Computed values

Calculations on a (110)-oriented intermetallic PdCuZnAl surface (space group P4mm) (d_slab = 6.4 Å) with HISS (remark: doubtful) yield a D(E) averaged from about 0.2 eV below to about 0.2 eV above EF of 0.307 states/eV per atom.